DFT results

crystal; system; functional; remark; result
amorphous-phase TiO2; reaction Ti-O + NH3 → Ti-NH2 + H-O of one molecule with one Ti-O bond, at one 1.78 Å bond picked for a low transition state, with the attacked Ti bonded to 5 O, and the leaving O to 2 Ti at an angle of 131° to the bond; PBE0-D3(BJ) on r2SCAN+rVV10 geometries; "a learned potential made the glass; the attacked bond doesn't fully break"; "theoretical supercell bandgap at the Γ point in the transition state 4.58 eV; theoretical Γ-point band gap of the product supercell 4.58 eV"
amorphous MgSiO3; reaction Mg-O + HF → Mg-F + H-O of one molecule with one Mg-O bond, at one 1.86 Å bond picked for a low transition state, with the attacked Mg bonded to 5 O, and the leaving O to 1 Si and 1 Mg at an angle of 148° to the bond; PBE0-D3(BJ) on r2SCAN+rVV10 geometries; a learned potential made the glass; theoretical zone-center band gap of the bare supercell before adding the molecule 6.43 eV
amorphous-phase Ta2O5; reaction Ta-O + HF → Ta-F + H-O of one molecule with one Ta-O bond, at one 2.07 Å bond picked as typical, with the attacked Ta bonded to 6 O, and the leaving O to 3 Ta at angles of 106° and 106° to the bond; PBE0-D3(BJ) on r2SCAN+rVV10 geometries; "a learned potential made the glass; the attacked bond doesn't fully break"; theoretical Γ-point band gap of the product supercell 5.41 eV
amorphous phosphosilicate with a 1:8 phosphorus-to-silicon atom ratio (represented by Si32P4O74); reaction Si-O + HCl → Si-Cl + H-O of one molecule with one Si-O bond, at one 1.63 Å bond picked for a low product, with the attacked Si bonded to 4 O, and the leaving O to 2 Si at an angle of 137° to the bond; PBE0-D3(BJ) on r2SCAN+rVV10 geometries; "the glass is a bond-switching model; the starting state may be no true minimum"; theoretical Eg(Γ) of the cell in the reactant complex 7.91 eV
fluorosilicate glass (SiOF) with 7% F (modelled as Si36F8O68); reaction Si-O + H2O → Si-OH + H-O of one molecule with one Si-O bond, at one 1.62 Å bond picked for a low transition state, with the attacked Si bonded to 1 F and 3 O, and the leaving O to 2 Si at an angle of 135° to the bond; PBE0-D3(BJ) on r2SCAN+rVV10 geometries; the glass is a bond-switching model; "theoretical zone-center band gap of the bare supercell before adding the molecule 8.41 eV; theoretical Eg(Γ) of the cell in the reactant complex 7.55 eV; theoretical supercell bandgap at the Γ point in the transition state 8.35 eV; theoretical Γ-point band gap of the product supercell 8.38 eV"
amorphous-phase Al2O3; reaction Al-O + HBr → Al-Br + H-O of one molecule with one Al-O bond, at one 1.91 Å bond picked as typical, with the attacked Al bonded to 5 O, and the leaving O to 4 Al at angles of 91°, 92° and 156° to the bond; PBE0-D3(BJ) on r2SCAN+rVV10 geometries; "a learned potential made the glass; the molecule falls apart with no barrier; the attacked bond doesn't fully break"; theoretical Γ-point band gap of the product supercell 5.58 eV
amorphous-phase Hf2Si2O5N2; reaction Si-N + HF → Si-F + H-N of one molecule with one Si-N bond, at one 1.71 Å bond picked for a low transition state, with the attacked Si bonded to 1 O and 3 N, and the leaving N to 1 Si and 2 Hf at angles of 122° and 130° to the bond; PBE0-D3(BJ) on r2SCAN+rVV10 geometries; "a learned potential made the glass; the molecule splits at another bond first; the attacked bond doesn't fully break"; theoretical Γ-point band gap of the product supercell 4.74 eV
amorphous-phase HfO2; reaction Hf-O + H2O → Hf-OH + H-O of one molecule with one Hf-O bond, at one 2.48 Å bond picked as typical, with the attacked Hf bonded to 7 O, and the leaving O to 3 Hf at angles of 96° and 138° to the bond; PBE0-D3(BJ) on r2SCAN+rVV10 geometries; a learned potential made the glass; "theoretical zone-center band gap of the bare supercell before adding the molecule 6.11 eV; theoretical Eg(Γ) of the cell in the reactant complex 6.24 eV; theoretical supercell bandgap at the Γ point in the transition state 6.22 eV"
organosilicate glass (SiCOH) with two methyl groups to three Si (modelled as Si27C18O45H54); reaction Si-O + NH3 → Si-NH2 + H-O of one molecule with one Si-O bond, at one 1.64 Å bond picked for a low transition state, with the attacked Si bonded to 3 O and 1 C, and the leaving O to 2 Si at an angle of 130° to the bond; PBE0-D3(BJ) on r2SCAN+rVV10 geometries; the glass is a bond-switching model; "theoretical zone-center band gap of the bare supercell before adding the molecule 7.88 eV; theoretical Eg(Γ) of the cell in the reactant complex 6.55 eV; theoretical supercell bandgap at the Γ point in the transition state 6.91 eV; theoretical Γ-point band gap of the product supercell 7.22 eV"
Si52N56H16 supercell representing Si-rich amorphous SiN:H with 13 at% H; reaction Si-N + NH3 → Si-NH2 + H-N of one molecule with one Si-N bond, at one 1.78 Å bond picked as typical, with the attacked Si bonded to 3 N and 1 Si, and the leaving N to 3 Si at angles of 116° and 122° to the bond; PBE0-D3(BJ) on r2SCAN+rVV10 geometries; "the glass is a bond-switching model; the attacked bond doesn't fully break"; "theoretical supercell bandgap at the Γ point in the transition state 4.05 eV; theoretical Γ-point band gap of the product supercell 3.97 eV"
amorphous-phase SrTiO3; reaction Sr-O + H2O → Sr-OH + H-O of one molecule with one Sr-O bond, at one 2.59 Å bond picked as typical, with the attacked Sr bonded to 7 O, and the leaving O to 1 Ti and 3 Sr at angles of 106°, 110° and 118° to the bond; PBE0-D3(BJ) on r2SCAN+rVV10 geometries; a learned potential made the glass; "theoretical zone-center band gap of the bare supercell before adding the molecule 5.50 eV; theoretical Eg(Γ) of the cell in the reactant complex 5.47 eV"
hydrogenated amorphous silicon carbonitride (SiCN:H) with 39% H (modelled as Si36N22C28H54); reaction Si-H + HBr → Si-Br + H2 of one molecule with one Si-H bond, at one 1.49 Å bond picked for a low product, with the attacked Si bonded to 1 H and 3 N, and the leaving H to 1 Si; PBE0-D3(BJ) on r2SCAN+rVV10 geometries; the glass is a bond-switching model; "theoretical zone-center band gap of the bare supercell before adding the molecule 5.67 eV; theoretical Eg(Γ) of the cell in the reactant complex 5.72 eV; theoretical supercell bandgap at the Γ point in the transition state 4.45 eV; theoretical Γ-point band gap of the product supercell 5.70 eV"
amorphous SiOCN with 11 at.% H (Si40O40N18C10H14 model); reaction Si-O + HF → Si-F + H-O of one molecule with one Si-O bond, at one 1.62 Å bond picked as typical, with the attacked Si bonded to 3 O and 1 N, and the leaving O to 2 Si at an angle of 120° to the bond; PBE0-D3(BJ) on r2SCAN+rVV10 geometries; "the glass is a bond-switching model; the attacked bond doesn't fully break"; theoretical Γ-point band gap of the product supercell 6.67 eV
amorphous-phase Si2N2O; reaction Si-N + H2 → Si-H + H-N of one molecule with one Si-N bond, at one 1.88 Å bond picked for a low transition state and for a low product, with the attacked Si bonded to 4 N, and the leaving N to 3 Si at angles of 89° and 156° to the bond; PBE0-D3(BJ) on r2SCAN+rVV10 geometries; a learned potential made the glass; "theoretical zone-center band gap of the bare supercell before adding the molecule 5.38 eV; theoretical Eg(Γ) of the cell in the reactant complex 5.51 eV; theoretical supercell bandgap at the Γ point in the transition state 5.69 eV; theoretical Γ-point band gap of the product supercell 5.69 eV"
amorphous silicon oxycarbide with 9% C and no H (modelled as Si42C10O64); reaction Si-C + H2O → Si-OH + H-C of one molecule with one Si-C bond, at one 1.89 Å bond picked as typical, with the attacked Si bonded to 2 O and 2 C, and the leaving C to 4 Si at angles of 84°, 103° and 112° to the bond; PBE0-D3(BJ) on r2SCAN+rVV10 geometries; the glass is a bond-switching model; "theoretical zone-center band gap of the bare supercell before adding the molecule 6.84 eV; theoretical Eg(Γ) of the cell in the reactant complex 6.84 eV; theoretical supercell bandgap at the Γ point in the transition state 6.08 eV; theoretical Γ-point band gap of the product supercell 6.78 eV"
amorphous SiBCN with 8 at.% H (Si28B24N54C8H10 model); reaction B-N + H2O → B-OH + H-N of one molecule with one B-N bond, at one 1.49 Å bond picked as typical, with the attacked B bonded to 2 N and 1 C, and the leaving N to 1 B and 2 Si at angles of 104° and 129° to the bond; r2SCAN+rVV10; "the glass is a bond-switching model; this glass's gap and easiest reactions may be those of defects"; "theoretical zone-center band gap of the bare supercell before adding the molecule 2.74 eV; theoretical Eg(Γ) of the cell in the reactant complex 2.73 eV; theoretical supercell bandgap at the Γ point in the transition state 2.72 eV; theoretical Γ-point band gap of the product supercell 2.75 eV"
amorphous-phase AlN; reaction Al-N + HF → Al-F + H-N of one molecule with one Al-N bond, at one 2.04 Å bond picked for a low transition state, with the attacked Al bonded to 4 N, and the leaving N to 4 Al at angles of 87°, 114° and 116° to the bond; r2SCAN+rVV10; a learned potential made the glass; theoretical zone-center band gap of the bare supercell before adding the molecule 2.69 eV
amorphous-phase Al3O3N; reaction Al-N + H2O → Al-OH + H-N of one molecule with one Al-N bond, at one 1.78 Å bond picked as typical, with the attacked Al bonded to 2 O and 2 N, and the leaving N to 4 Al at angles of 94°, 110° and 116° to the bond; PBE0-D3(BJ) on r2SCAN+rVV10 geometries; "a learned potential made the glass; the attacked bond doesn't fully break; a higher saddle may lie on the way"; theoretical supercell bandgap at the Γ point in the transition state 5.49 eV
amorphous SiO_x (x = 1.75) in a supercell of composition Si40O70; reaction Si-O + NH3 → Si-NH2 + H-O of one molecule with one Si-O bond, at one 1.63 Å bond picked as typical, with the attacked Si bonded to 3 O and 1 Si, and the leaving O to 2 Si at an angle of 147° to the bond; PBE0-D3(BJ) on r2SCAN+rVV10 geometries; the glass is a bond-switching model; "theoretical zone-center band gap of the bare supercell before adding the molecule 6.37 eV; theoretical Eg(Γ) of the cell in the reactant complex 6.32 eV"
OSG network (SiCOH) of composition Si32C16O48H32 whose bridging units are 25% CH2; reaction Si-C + H2O → Si-OH + H-C of one molecule with one Si-C bond, at one 1.87 Å bond picked for a low product, with the attacked Si bonded to 2 O and 2 C, and the leaving C to 2 H and 2 Si at angles of 107°, 111° and 116° to the bond; PBE0-D3(BJ) on r2SCAN+rVV10 geometries; the glass is a bond-switching model; "theoretical zone-center band gap of the bare supercell before adding the molecule 7.13 eV; theoretical Eg(Γ) of the cell in the reactant complex 7.17 eV; theoretical supercell bandgap at the Γ point in the transition state 7.13 eV; theoretical Γ-point band gap of the product supercell 7.31 eV"
hydrogenated amorphous silicon carbide (SiC:H) with 42% H (modelled as Si40C44H60); reaction Si-Si + HCl → Si-Cl + H-Si of one molecule with one Si-Si bond, at one 2.4 Å bond picked as typical, with the attacked Si bonded to 1 H, 1 C and 2 Si, and the leaving Si to 3 C and 1 Si at angles of 89°, 111° and 119° to the bond; PBE0-D3(BJ) on r2SCAN+rVV10 geometries; the glass is a bond-switching model; "theoretical zone-center band gap of the bare supercell before adding the molecule 4.57 eV; theoretical Eg(Γ) of the cell in the reactant complex 4.58 eV; theoretical Γ-point band gap of the product supercell 4.59 eV"
amorphous SiO2 (OH/Si = 1/6, modeled as Si36O75H6); reaction Si-O + HCl → Si-Cl + H-O of one molecule with one Si-O bond, at one 1.59 Å bond picked as typical, with the attacked Si bonded to 4 O, and the leaving O to 2 Si at an angle of 172° to the bond; PBE0-D3(BJ) on r2SCAN+rVV10 geometries; "the glass is a bond-switching model; the attacked bond doesn't fully break"; "theoretical supercell bandgap at the Γ point in the transition state 7.05 eV; theoretical Γ-point band gap of the product supercell 7.52 eV"
amorphous InGaZnO4; reaction Ga-O + H2 → Ga-H + H-O of one molecule with one Ga-O bond, at one 1.86 Å bond picked as typical, with the attacked Ga bonded to 4 O, and the leaving O to 2 Ga, 1 Zn and 1 In at angles of 83°, 98° and 116° to the bond; PBE0-D3(BJ) on r2SCAN+rVV10 geometries; "a learned potential made the glass; reducing the cations instead may be far more favourable; the attacked bond doesn't fully break"; "theoretical supercell bandgap at the Γ point in the transition state 3.29 eV; theoretical Γ-point band gap of the product supercell 3.54 eV"
amorphous-phase Al2SiO5; reaction Si-O + HF → Si-F + H-O of one molecule with one Si-O bond, at one 1.58 Å bond picked for a low transition state, with the attacked Si bonded to 4 O, and the leaving O to 1 Si and 1 Al at an angle of 142° to the bond; r2SCAN+rVV10; "a learned potential made the glass; the highest of 4 saddles; the H passes by way of another atom; the attacked bond doesn't fully break"; theoretical supercell bandgap at the Γ point in the transition state 4.46 eV